Calculated properties

We ran DFT (r2SCAN) on CaZrPd2 (P4/mmm) (remark: without LO-TO splitting) and found that its top zone-centre optical mode is 206 cm⁻¹.
We ran MACE-MPA-0 (machine-learned potential) on VNbTa4C3 (P3m1, #156) (remark: without LO-TO splitting) and found that its top zone-centre optical mode is 586 cm⁻¹.
We ran DFT (r2SCAN) on InSbS (P2_1/m, #11) (remark: without LO-TO splitting) and found that its top zone-centre optical mode is 279 cm⁻¹.
We ran DFT (PBEsol) on Nb2Ba2O7 (C2/m, #12) (under uniaxial strain of +1.5% in the [010] direction) (remark: without LO-TO splitting) and found that its top zone-centre optical mode is 881 cm⁻¹.
When LuCaNaH6 (P-6, #174) ((0001)-plane biaxial strain: -1%) is calculated with DFT (PBEsol) (remark: without LO-TO splitting), the top zone-centre optical mode is 1231 cm⁻¹.
When LuLaC2 (R-3m) is calculated with SevenNet-l3i5 (machine-learned potential) (remark: without LO-TO splitting), the top zone-centre optical mode is 473 cm⁻¹.
When CaY3Pt4Cd2 (C2) is calculated with DFT (PBEsol) (remark: without LO-TO splitting), the top zone-centre optical mode is 226 cm⁻¹.
When AuAgY2Ca2Te6 (Amm2, #38) ((001)-plane biaxial strain: -1%) is calculated with DFT (r2SCAN) (remark: without LO-TO splitting), the top zone-centre optical mode is 180 cm⁻¹.
When AgNi2Ir (R-3m, #166) is calculated with hybrid DFT (HSE06) (remark: without LO-TO splitting), the top zone-centre optical mode is 251 cm⁻¹.
When TaMoSi (P-62m) is calculated with DFT (PBEsol) (remark: without LO-TO splitting), the top zone-centre optical mode is 468 cm⁻¹.
When Ca2BaP2 (P-3m1, #164) is calculated with PET-OMAD-S (machine-learned potential) (remark: without LO-TO splitting), the top zone-centre optical mode is 246 cm⁻¹.
We ran SevenNet-0 (machine-learned potential) on V2ZrC2 (R-3m, #166) (remark: without LO-TO splitting) and found that its top zone-centre optical mode is 517 cm⁻¹.